Task: estimate the PBE0-D3(BJ)/SMD//B3LYP-D4 with no outer waters result for [Ga(C₃H₂O₄)(H₂O)₄]^+ + C₃H₂O₄^2- = [Ga(C₃H₂O₄)₂(H₂O)₂]^- + 2 H₂O (aqueous) (ligand, in any protonation state: malonate) (remark: the same calculation in ωB97M-V/SMD missed its lab check; the method's mean absolute error on like measurements is 8.8 log units).
Answer: common logarithm of the equilibrium binding constant at 25 °C 20.3

Task: estimate the rev-vdW-DF2 result for B_Co in FM Co(0001) (site depth 1.9 Å).
Answer: B z-coordinate relative to the top atoms of the clean slab (positive towards vacuum) -2.01 Å, B off-centering distance 0.06 Å, minimum B–Co interatomic distance 2.34 Å, net charge on boron (Bader partitioning) -0.31 e, change in the slab's magnetic moment -2.9 μB and largest host-lattice atomic displacement u_max 0.13 Å

Task: estimate the r2SCAN+rVV10 result for a t-HfO₂ (100) slab in vacuum (P42/nmc, 8 cation layers) (orientation given for a 3.6 × 3.6 × 5.2 Å bulk cell, top and bottom each with 1 × (O exchanged for 2 F) per 37 Å²) (remark: not checked against measurements; it may have no barrier to the lower form; only metastable).
Answer: surface energy (mean of both faces, relative to the crystal and free HF and H2O at 0 K) 0.6 J m-2, energy measured from bulk monoclinic (P21/c) and reservoirs of free HF and H₂O at 0 K 305.9 meV per cation, E_rel with respect to the lowest minimum located for this film 57 meV per cation and magnitude of the vacuum-level step across the film 0.63 eV

Q: What does LAK with a full core hole on r2SCAN geometries give for the O atom (of those within 4 Å) whose 1s level changes most at an O vacancy (charge +2) in amorphous In-Ga-Zn-O (In:Ga:Zn = 1:1:4) (remark: such values missed their lab check; a learned potential made the glass; some sites include a lasting rearrangement of the glass)?
A: The normalized first moment of the O K-edge absorption spectrum over 528–548 eV (1 eV broadening, calibrated to the measured ZnO peak, 16-site average) is 538.37 eV, the O K-edge NEXAFS centroid position over 528–548 eV, lowest among 16 sites, after broadening by 1 eV and aligning to the peak measured for ZnO is 537.79 eV, the max E_centroid across 16 sites for O K-edge XAS (528–548 eV, 1 eV broadening, calibrated on the measured ZnO peak) is 538.83 eV, the 1σ of the O K-edge XANES centroid (N = 16 sites) is 0.24 eV, the E_centroid (O K-edge XAS, 528–548 eV, 1 eV broadening, calibrated to expt. ZnO peak, avg. of the 4 sites bonded to 1 In + 1 Ga + 1 Zn) is 538.42 eV and the O K-edge XAS centroid (528–548 eV, 1 eV broadening, calibrated to the measured ZnO peak, averaged over the 3 O sites bonded to 4 Zn) is 538.42 eV.

Q: What does rev-vdW-DF2 give for the reaction MoHCp(CO)3(g) + 5/2 N2H4(g) → Mo(s) + 5 HCN(g) + 3 CO(g) + 11/2 H2(g) (remark: this method missed its lab check, putting depositions too far uphill)?
A: The electronic energy change of the reaction, ΔE is 8.19 eV, the free energy change of the reaction at 200 °C, 1 bar of each gas is -0.17 eV, the free energy change of the reaction at 300 °C, 1 bar of each gas is -1.58 eV and the free energy change of the reaction at 400 °C, 1 bar of each gas is -2.99 eV.

Task: estimate the r²SCAN result for Al (space group Fm3̄m, #225) ((111) biaxial tension, equal in-plane strains, zero out-of-plane normal stress).
Answer: length of the most stretched Al–Al bond at 10% biaxial strain 3.102 Å, length of the most stretched Al–Al bond at 12% biaxial strain 3.158 Å, length of the most stretched Al–Al bond at 13% biaxial strain 3.187 Å and length of the most stretched Al–Al bond at 14% biaxial strain 3.215 Å

Q: What does r2SCAN+rVV10 give for Sc-doped polar orthorhombic (Pca2_1) Hf₀.₅Zr₀.₅O₂ with Sc on 6.25% of cation sites, compensating vacancies on 1.56% and uncompensated vacancies on 1.56% of the O sites (cell and ions relaxed to zero stress, single Hf₁₅Zr₁₅Sc₂O₆₂ SQS cell, single-domain state, 1 along the long axis, 3 along P measured from the fluorite phase) (remark: not checked against measurements)?
A: The piezoelectric coefficient d33 is -2.6 pm/V, the piezoelectric coefficient d31 is -2.0 pm/V, the piezoelectric coefficient d32 is -2.3 pm/V, the piezoelectric coefficient d15 is -2.5 pm/V, the piezoelectric coefficient d24 is 7.1 pm/V and the clamped-film piezoelectric coefficient d33,f along c is -3.99 pm/V.

Task: estimate the r2SCAN+rVV10 result for one Sc atom on a free-standing 1H-WSe₂ sheet with an isolated W vacancy (at the site where it settles coming from above, 80 atoms per repeat unit of the sheet).
Answer: HOMO energy relative to the vacuum level on the atom's side -4.44 eV and lowest unoccupied molecular orbital (LUMO) energy with respect to the vacuum on the atom's side of the sheet -3.96 eV

Task: estimate the r²SCAN result for Cl-for-Mo substitution at the CSL interface of tetragonal MoSi₂(110) and WC-type TaN(0001) (Ta-terminated) (preferred site, area per solute 0.71 nm², surface cell ratio 4:9, relative rotation 0.1°, residual TaN strain 2.8% / 2.5%) (remark: an idealized interface, with no sites tried inside the TaN).
Answer: closest Cl-Si separation at the solute atom 2.44 Å, closest Cl-Mo separation at the solute atom 2.65 Å, closest Cl-Ta separation at the solute atom 2.67 Å, Bader charge of solute Cl -0.82 e and chlorine solute atomic volume from Voronoi analysis 16.9 Å3

Q: What does r2SCAN+rVV10 give for the (112̄0) 180° domain wall in wurtzite CuBr (armchair IDB, -3% biaxial strain in the c-plane) (remark: not checked against measurements; small changes of the gap are unreliable)?
A: The calculated bandgap (of a single domain, on the supercell's k-mesh) is 1.0 eV, the calculated bandgap (with the walls, on the supercell's k-mesh) is 1.0 eV, the VBM position relative to the single-domain VBM is -0.05 eV and the conduction-band edge shift relative to a single domain is -0.04 eV.

Task: estimate the HSE result for W replacing In in ordered In₀.₁₂₅Al₀.₈₇₅N (space group Cm, #8) (alloy with an ordered atomic arrangement).
Answer: q_max (stable charge states) 3 e and lowest thermodynamically stable charge state -1 e

Q: What does transition-state theory with Eckart tunneling on ωB97M-V//ωB97X-D3(BJ) give for the vapor-phase conversion of RhCl(PF₃)₂ and Si₂H₆ into RhH(PF₃)₂ and SiH₃SiH₂Cl by exchange of ligands (remark: not checked against measurements; overstated, as the saddle lies below the reactants; the pair may be trapped as a complex)?
A: The log10 per-collision reaction probability (HPL, 100 °C) is -0.2, the log10 per-collision reaction probability (HPL, 200 °C) is -0.2, the log10 per-collision reaction probability (HPL, 300 °C) is -0.7 and the log10 per-collision reaction probability (HPL, 400 °C) is -1.4.

Q: What does ωB97M-V/C-PCM//B3LYP-D4 give for Si–N bond cleavage in Si(NH₂)₃-NH₂ (a silicon nitride cluster model) by OH⁻ with N(CH₃)₄⁺ in aqueous solution (3 additional explicit water molecules, 1 M preassociated etchant, associative pathway) (remark: this method missed its lab check)?
A: The ΔG of the reactant complex vs. separated reactants (25 °C) is 36.3 kJ/mol, the Gibbs free energy of the first transition state (Si-O bond formation) relative to the separated reactants at 25 °C is 62.0 kJ/mol, the Gibbs energy change from the separated reactants to the first intermediate (adduct) at 25 °C is 50.1 kJ/mol, the ΔG(IM2) relative to isolated reactants (adduct, T = 25 °C) is 20.9 kJ/mol, the G(TS3, Si-N breaking) − ΣG(isolated reactants) at 25 °C is 19.4 kJ/mol and the G_rel of the product complex (25 °C, reference: infinitely separated reactants) is -35.8 kJ/mol.

Q: What does r2SCAN+rVV10 give for the reaction [C3H8Si]H* + RuO4 → [C3H8Si]ORuO2(OH)* at a full inhibitor layer of (dimethylamino)trimethylsilane (bound by SiMe3(NMe2) + H* → SiC3H9* + C2H7N; 0.7 per nm²) on methylated a-SiO₂ (SiOCH model) with 2.8 Si-CH₃ and 1.4 OH per nm² (surface cell area 1.45 nm²) (remark: an unconfirmed saddle; one patch of a glass that a learned potential made; the slab may have a lower form)?
A: The Bader partial charge on the reacting C atom in the transition-state structure is -0.82 e and the Bader partial charge on the reacting H atom in the transition-state structure is 0.43 e.

Q: What does harmonic transition-state theory on r2SCAN+rVV10//rev-vdW-DF2 give for O–O bond breaking (O₂* → 2 O*) on Ru(0001) at an acac precoverage of 2.5 per nm² (1.59 nm² cell, acac: acetylacetonate) (remark: the same calculation in rev-vdW-DF2 missed its lab check on clean surfaces' barriers; the barrier may be far too high, as the top wasn't joined to the reactant; no saddle, as the path falls straight to the products)?
A: The 300 °C reverse rate constant per site at unit coverages, log10(k/s⁻¹) is -19.8.

Task: estimate the PBE0-D3(BJ)//ωB97X-D3(BJ) result for the gas-phase dissociative ionization e⁻ + TaCpCl4 → TaCpCl3 + Cl⁺ + 2 e⁻ (remark: not checked against measurements).
Answer: thermochemical reaction threshold ΔE(0 K) 16.29 eV

Q: What does r2SCAN on r2SCAN+rVV10 geometries give for a Cl atom (bonded to Ta; Cl-Ta 2.32 Å; one of 2 alike) of gaseous tantalum pentachloride (TaCl5) (free molecule)?
A: The Bader effective charge of chlorine in the ground state is -0.52 e and the final-state partial charge on Cl from Bader analysis, including the charge of the core hole is 0.10 e.

Task: estimate the HSE06 ΔSCF on r2SCAN+rVV10 geometries result for a surface Zn atom (bonded to 3 O, and to F of the adsorbate; 1.6 Å below the adsorbate-free surface's top heavy atom; one of 2 alike) beside reacted ClF3 (split into ClF2 (on In and O) and F (on Zn)) on bare a-InGaZnO₄ (adsorbed at an areal density of 0.86/nm²) (remark: its lab check passed, but had no case like this; one small patch, and a learned potential made the glass; its calibration, in a metal, may not carry over; other products may be lower).
Answer: zinc 2p3/2 ionisation energy referred to the adsorbate-free surface's vacuum level after calibration against a single measured line 1027.55 eV

Task: estimate the a collision-limit estimate on ωB97M(2)//PBE0-D3(BJ) result for the gas-phase reaction Fe(C4H6)(CO)3 → Fe(C4H6)(CO)2 + CO (C4H6: butadiene) (remark: not checked against measurements; far from the other functionals; a ground state's spin is unsure).
Answer: log10 of the upper limit to the high-pressure-limit rate constant (s⁻¹) at 200 °C -16.3, log10 of the upper limit to the high-pressure-limit rate constant (s⁻¹) at 300 °C -10.1 and log10 of the upper limit to the high-pressure-limit rate constant (s⁻¹) at 400 °C -5.7

Q: What does HISS + one-dimensional multiphonon theory with HSE06 coupling give for an Ir interstitial defect in beta-Si₃N₄ (space group P6₃/m, #176) (spin magnetic moments of 0 and 1 μB in charge states -1 and -2, respectively) (remark: one charge is never the lowest (negative U); other routes probably dominate; such values missed their lab check badly, and real capture can be far faster)?
A: The direct multiphonon-emission cross section for conduction-band electron capture at 300 K, q = -1 is 1e-21 cm².

Task: estimate the detailed balance with unit sticking on r2SCAN+rVV10//rev-vdW-DF2 result for AlH₂F adsorbed on an aluminum-terminated γ-TiAl(110) slab (remark: the same calculation in rev-vdW-DF2 missed its lab check on binding energies; a bond is so stretched that an adsorbate may be little more than its pieces; the slab's lower magnetic state isn't used).
Answer: log10(k_des/s⁻¹) at 200 °C -6.5, log10(k_des/s⁻¹) at 300 °C -2.5 and log10(k_des/s⁻¹) at 400 °C 0.3

Q: What does PBE0-D3(BJ) give for the gas-phase reaction SiF3(NHEt) → SiHF3 + HN=CHMe (remark: not checked against measurements)?
A: The ΔH^‡(298 K), single step is 295.3 kJ/mol and the ΔS‡ (298 K, 1 bar), one step is -11 J/(mol K).

Q: What does scalar-relativistic r2SCAN give for an isolated pair of neutral Ni and Rb atoms (lowest electronic state found, classical scattering by the repulsive part of the potential, Ni striking Rb at rest, by laboratory energy) (remark: not checked against measurements)?
A: The Sn(E = 169 eV) is 300 eV Å², the Sn(E = 506 eV) is 575 eV Å², the Sn(E = 1687 eV) is 1090 eV Å² and the Sn(E = 5060 eV) is 1690 eV Å².

Task: estimate the r2SCAN-D4//ωB97X-D3(BJ) result for dissociative attachment of an electron to the isolated 1:1 pyridine adduct of InBr₃ to give the InBr₃⁻ anion and free pyridine (py: pyridine) (remark: not checked against measurements).
Answer: thermochemical reaction threshold ΔE(0 K) -1.21 eV

Q: What does r²SCAN give for an O atom (neighbours Ga at 1.83 Å (which has 4 O), Zn at 1.87 Å (4 O), Zn at 1.93 Å (4 O)) in amorphous In-Ga-Zn-O (In:Ga:Zn = 1:1:2) (defect-free quenched configuration #4) (remark: not checked against measurements; a learned potential made the glass)?
A: The initial-state ΔBE(O 1s) vs. the O mean in the defect-free film is -0.08 eV.

Task: estimate the r2SCAN+rVV10 result for wz-Al₀.₇₅Sc₀.₂₅N with Zr and compensating vacancies on 6.25% and 2.08% of the cation lattice sites, respectively ((0001) film, +2% epitaxial strain, one Al₃₂Sc₁₂Zr₃N₄₈ SQS supercell).
Answer: Q_Bader(Al), mean 2.49 e, Q_Bader(Sc), mean 1.90 e, Q_Bader(Zr), mean 2.33 e and Q_Bader(N), mean -2.28 e

Task: estimate the r2SCAN ΔSCF on r2SCAN+rVV10 geometries result for a surface Al atom (bonded to 6 Ni and 3 Al, and to O of the adsorbate; level with the adsorbate-free surface's top heavy atom; one of 2 alike) beside reacted acetic acid (split into C2H3O (on Al and Ni) and OH (on Al and Ni)) on pristine NiAl(110) (adsorbed at an areal density of 1.08/nm²) (remark: its lab check passed, but had no case like this; its calibration, in a metal, may not carry over; other products may be lower).
Answer: Al 2p3/2 core-electron binding energy (CEBE) from EF on a scale anchored to one measured line 72.85 eV

Task: estimate the r²SCAN result for a Zn atom (bonded to 4 O; 2.29 Å from the defect) at interstitial H (charge -1; as a hydroxyl; nearest metals Zn at 2.3 Å, Zn at 2.4 Å, Zn at 2.8 Å, Zn at 2.8 Å and In at 2.8 Å) in amorphous In-Ga-Zn oxide (In:Ga:Zn = 5:1:6) (remark: such values missed their lab check; a learned potential made the glass; it may ionize in a larger cell; metals trap two of the electrons, and in HSE06 such forms are almost never as stable as charge +1; includes a lasting rearrangement of the glass).
Answer: ⁶⁷Zn quadrupole coupling constant (C_Q) 31.1 MHz and ηQ 0.15

Task: estimate the r2SCAN+rVV10 result for a single Cu atom on unsupported pristine single-layer graphene at 2% equibiaxial tensile strain (remark: not checked against measurements).
Answer: penetration barrier through the sheet from the landing site 8.22 eV

Task: estimate the optB88-vdW//rev-vdW-DF2 result for surface decomposition of SiCl₃F* to SiCl₃* + F* on the Si termination of Mo₃Si(110) (remark: the same calculation in rev-vdW-DF2 missed its lab check; DFT didn't follow the whole path).
Answer: ETS − EIS, with the adsorbed reactant as initial state 0.48 eV and TS energy vs. gas-phase reactant -0.03 eV

Q: What does optB88-vdW//rev-vdW-DF2 give for the (103) face of Al₃Ti (space group I4/mmm, #139) (outer planes as cut: Ti/Al/Al/Al at depths of 0.0/0.6/1.1/1.7 Å, axes: 3.8 × 3.8 × 8.6 Å) (remark: not checked against measurements)?
A: The surface energy (at mid-range chemical potentials) is 2.5 J m-2.

Q: What does r2SCAN+rVV10 give for Br₂ adsorbed on Si(100)-(2×1) with one OH and one H per dimer, all OH on the same side of the row (associative (non-dissociative) adsorption at 0.85 nm⁻²) (remark: not checked against measurements; at best metastable, as a reacted form is lower in r2SCAN+rVV10)?
A: The ΔE_ads (negative means binding) is -0.50 eV.